{"compound": "CoVO4", "space_group": "I41md", "method": "r2SCAN+U", "density [g/cm³]": 5.22, "energy above competing phases [meV/atom]": 76}
{"compound": "tetragonal Co4 Fe3", "space_group": "I4/mmm", "method": "r2SCAN", "bulk modulus [GPa]": 203}
{"compound": "rhombohedral Ta3 Ti1", "space_group": "R3m", "method": "PBEsol", "shear modulus [GPa]": 51, "Young's modulus [GPa]": 141}
{"compound": "tetragonal I2 La1 Se4 Sr2 Y2", "space_group": "I4mm", "method": "r2SCAN+rVV10", "contrast of the reflectance between polarisations at 555 nm [points]": 4}
{"compound": "Ta9MnFe10Sb10", "space_group": "P-4m2", "method": "r2SCAN", "remark": "the magnetic order is undecided", "net moment [μB/atom]": 0.07}
{"compound": "cubic Be4 Co3 Fe1", "space_group": "Im3̄m", "method": "r2SCAN", "largest atomic moment [μB]": 2.42, "magnetisation [T]": 0.64, "size of the spin polarisation at Fermi level [%]": 74, "lead of parallel spins over the best other order [meV per magnetic atom]": 7}
{"compound": "rhombohedral Fe6 La1 Ni2 Sb24 Tl1", "space_group": "R3̄", "system": "temperature: 300", "method": "r2SCAN", "lattice thermal conductivity along c at 300 K by the Boltzmann equation in r2SCAN [W/(m K)]": 2.55}
{"compound": "rhombohedral Fe1 Nb1 O6 Pb2", "space_group": "R3", "measured": "PbNb0.5Fe0.5O3 (alloy, rhombohedral perovskite, R3m): density 8.47 g/cm³ (ceramic, 298 K, X-ray density, X-ray diffraction)", "method": "r2SCAN+U", "density [g/cm³]": 8.40, "energy above competing phases [meV/atom]": 29}
{"compound": "monoclinic O12 Si5 Ti1", "space_group": "C2", "method": "r2SCAN", "bulk modulus [GPa]": 31}
{"compound": "monoclinic Cd3 Cs4 Te7", "space_group": "Cm", "method": "an independent-particle absorption spectrum (r2SCAN+rVV10, shifted to HSE06's gap)", "computed height of the onset of absorption above the band gap [eV]": 0.09, "birefringence at 589 nm": 0.424, "refractive index at 589 nm": 2.63}
{"compound": "triclinic B7 Cs1 F11 N7 Si1 Sn3", "space_group": "P1", "method": "HSE06", "electronic permittivity": 2.51, "lowest optical vibration at Γ [cm⁻¹]": 3, "highest vibration at Γ, with the longitudinal shift [cm⁻¹]": 1550}
{"compound": "VO", "space_group": "P63/mmc", "system": "(10-12) surface", "method": "r2SCAN", "surface energy [J/m2]": 1.92}
{"compound": "cubic Cu1 Te3", "space_group": "Im3̄m", "method": "r2SCAN+rVV10", "volume [Å³/atom]": 26.3}
{"compound": "Ba2BiCdO6", "space_group": "I4/m", "system": "(101) surface", "method": "r2SCAN", "surface energy [J/m2]": 0.43}
{"compound": "cubic Cd1 Nd2 Te4", "space_group": "Fd3̄m", "method": "r2SCAN+rVV10", "density [g/cm³]": 5.79, "energy above competing phases [meV/atom]": 77}
{"compound": "cubic Ga1 Sn7", "space_group": "P4̄3m", "method": "r2SCAN", "volume [Å³/atom]": 33.6}
{"compound": "rhombohedral Li1 O3 Pa1", "space_group": "R3̄c", "system": "gap: G0W0", "method": "the Bethe-Salpeter equation (on r2SCAN's bands)", "binding energy of the lowest singlet exciton by the Bethe-Salpeter equation [eV]": 1.067, "height of the first bright exciton above the lowest singlet [meV]": 319, "separation of the lowest singlet from the first that isn't dark [meV]": 241, "total oscillator strength of the first bright exciton [per nm³]": 0.13, "best-polarised oscillator strength of the first bright exciton [per nm³]": 0.4, "height of the lowest singlet exciton above the lowest triplet [meV]": 211.2}
{"compound": "orthorhombic Sb2 Zn1", "space_group": "Pbca", "method": "Boltzmann equation in r2SCAN", "share of the lattice thermal conductivity that is tunnelling between modes at 300 K by the Boltzmann equation in r2SCAN [%]": 2.60, "ratio of the best direction's lattice thermal conductivity to the worst's at 300 K by the Boltzmann equation in r2SCAN": 1.66, "lattice thermal conductivity in its worst direction at 300 K by the Boltzmann equation in r2SCAN [W/(m K)]": 5.03, "mean width of the phonons, as a share of their frequency, at 300 K by the Boltzmann equation in r2SCAN [%]": 0.91, "mean lattice thermal conductivity at 300 K by the Boltzmann equation in r2SCAN [W/(m K)]": 6.45}
{"compound": "monazite-type yttrium orthophosphate (010)", "method": "r2SCAN", "surface energy [J/m2]": 0.69}
{"compound": "Sr2CaSnSe2S2", "space_group": "Cm", "method": "r2SCAN+rVV10", "net moment [μB/atom]": 0.00}
{"compound": "Sr3SnS4", "space_group": "R-3m", "method": "HSE06", "computed least direct gap [eV]": 2.42}
{"compound": "La2Bi2O7", "space_group": "Fd-3m", "method": "r2SCAN", "least plasma energy over polarisations [eV]": 1.65, "ratio of the second-greatest to the greatest of the three principal plasma energies": 1, "share of sunlight that a flat surface absorbs [%]": 80, "transmittance of daylight through a film 10 nm thick [%]": 83, "plasmonic quality −ε1/ε2 at 633 nm": 0.00, "reflectance at 633 nm [%]": 16}
{"compound": "Si2AsP", "space_group": "R3m", "method": "rev-vdW-DF2", "net moment [μB/atom]": 0.00}
{"compound": "rhombohedral Au1 Mg2 Pt1 Sb1 Sn1", "space_group": "R3m", "method": "r2SCAN+rVV10", "density [g/cm³]": 8.87, "cohesive energy [eV/atom]": 3.91, "states at Fermi level [per eV per atom]": 0.38}
{"compound": "Fe2Ni", "space_group": "I4/mmm", "method": "r2SCAN", "energy of formation [eV/atom]": -0.02}
{"compound": "Na2PbNiO4", "space_group": "C2/c", "method": "r2SCAN", "density [g/cm³]": 6.64, "energy above competing phases [meV/atom]": 53, "cohesive energy [eV/atom]": 3.99}
{"compound": "monoclinic O8 Ti5", "space_group": "C2/m", "method": "r2SCAN", "bulk modulus [GPa]": 173}
{"compound": "YCu2Ga", "space_group": "Fm-3m", "method": "LDA", "net moment [μB/atom]": 0.00}
{"compound": "rhombohedral Cu3 Mg2 O6 Sb1", "space_group": "R3̄c", "method": "r2SCAN", "volume [Å³/atom]": 11.8}
{"compound": "hexagonal Al6 Ir1 Rh1", "space_group": "P6̄m2", "method": "r2SCAN", "net moment [μB/atom]": 0.00}
{"compound": "tetragonal Cu4 S8 Si5", "space_group": "I4̄m2", "method": "an NMR calculation (GIPAW in r2SCAN-L, calibrated on measured shifts)", "mean shift of ²⁹Si [ppm]": 0}
{"compound": "trigonal Ga3 La2 O9 Y1", "space_group": "P3c1", "method": "r2SCAN", "density [g/cm³]": 6.90, "energy above competing phases [meV/atom]": 43, "cohesive energy [eV/atom]": 6.02}